Simulation summary

* EuCd2PSb [P3m1]: DFT (PBEsol) magnetic moment per atom 1.39 Bohr magnetons per atom
* GeTi2O6 [C222, no. 21]: DFT (PBE) (remark: doubtful) m_h* (harmonic average over directions) 2.336 m₀
* B2 CoFe [Pm-3m, no. 221]: DFT (PBE) (remark: doubtful) electronic density of states near the Fermi level (within about 0.2 eV) 0.724 states/eV per atom, Fermi-surface average of v_F 3.818 10⁵ m/s
* Hg3S2Se [R3, no. 146]: DFT (PBE) (remark: doubtful: it includes the strain energy of another functional's geometry) formation enthalpy -0.20 eV atom⁻¹
* LaHg2 [P6/mmm, no. 191]: DFT (PBE) (remark: without LO-TO splitting) ω_max(Γ) 109 cm⁻¹
* TiVO4 [P-42_1m, no. 113], -2% uniaxial strain along [001]: PET-OMat-S (machine-learned potential) energy difference ΔE with respect to the unstrained lattice 3.662 meV atom⁻¹, stress along the uniaxial loading direction (positive for tension) -5.755 GPa
* AuCo4GaS8 [F-43m, no. 216]: DFT (PBE) formation enthalpy -0.43 eV atom⁻¹
* BaSrTiPbO6 [Pmm2, no. 25], +2.4% biaxial strain in the (001) plane, other dimensions held: r2SCAN meta-GGA (remark: doubtful) m_h* (harmonic average over directions) 1.300 m₀
* Ta5P6 [P63/mcm], +1.5% biaxial strain in the (10-10) plane: DFT (PBEsol) average volume per atom 16.6 Å^3/atom
* GaAlNSb [R3m, no. 160]: PET-OMat-S (machine-learned potential) (remark: doubtful: it includes the strain energy of another functional's geometry) formation enthalpy -0.07 eV atom⁻¹
* BaHfTi2O7 [Imma, no. 74], at 12 GPa: r2SCAN meta-GGA average volume per atom 11.6 Å^3/atom
* HfIrSi2 [Pmma, no. 51]: DFT (PBE) density ρ 11.04 g/cm³, average nearest-neighbor distance ⟨d_NN⟩ 2.560 angstrom, lattice parameter a 7.445 angstrom, cell length b 3.607 angstrom, cell parameter along the c axis 4.783 angstrom, average of the 6 shortest interatomic distances from the Ir site 2.562 angstrom
* ScCN [C2/m, no. 12]: r2SCAN meta-GGA average of the 4 shortest interatomic distances from the Sc site 2.193 angstrom
* TaVSe5 [Pm, no. 6], +2% biaxial strain in the (001) plane, other dimensions held: PBE+D3(BJ) average nearest-neighbor distance ⟨d_NN⟩ 2.316 angstrom, shortest V nearest-neighbour distance 2.205 angstrom, maximum distance from V to its first-shell neighbors 2.351 angstrom
* MnFeAl12 [Amm2, no. 38]: DFT (PBE) magnetic moment per atom 0.00 Bohr magnetons per atom
* L12 Pt3Ga [Pm-3m, no. 221]: DFT (PBE) bulk modulus B 216 GPa
* Ta4Nb3C7 [R3m, no. 160], +2% biaxial strain in the (0001) plane: r²SCAN+rVV10 calculated electronic band gap 0.00 eV
* TaSbO5 [Cmcm, no. 63]: DFT (PBE) average volume per atom 18.8 Å^3/atom
* WMo3S8 [Imm2], -1% biaxial strain in the (010) plane: PBE+D3(BJ) (remark: doubtful) electron band mass 0.53 m₀
* SnGe3HfSiN8 [Pm, no. 6], +1.5% uniaxial strain along [100]: DFT-LDA (remark: doubtful: the differences between the cells may be largely numerical noise or rounding) m_h* (harmonic average over directions) 1.549 m₀
* GdO2 [Fm-3m, no. 225], at 4 GPa: DFT (PBEsol) electronic density of states near the Fermi level (within about 0.2 eV) 0.702 states/eV per atom, Fermi-surface average of v_F 2.506 10⁵ m/s, spin polarisation in the vicinity of the Fermi level 99.99 %, largest single-site spin moment (m_max) 6.618 Bohr magnetons
* NaLiSb2Se4 [Pmm2, no. 25], +2% uniaxial strain along [001]: DFT (PBEsol) energy difference ΔE with respect to the unstrained lattice 0.861 meV atom⁻¹, stress along the uniaxial loading direction (positive for tension) 0.631 GPa
* zinc blende ZnS: DFT-LDA formation enthalpy -0.88 eV atom⁻¹; vs experiment: formation enthalpy -203 kJ/mol (β)
* TiTa2NbCo8 [P3m1, no. 156]: r2SCAN meta-GGA (remark: doubtful: it includes the strain energy of another functional's geometry) formation enthalpy -0.11 eV atom⁻¹